Calculated properties

Crystal	Symmetry	Theory	Calculated band gap [eV]
CsCuZrSe3	Cmcm, No. 63	DD-r²SCANH with spin-orbit coupling	1.13
Sr2LaGaO5	Ima2, No. 46	HSE06 hybrid DFT	5.22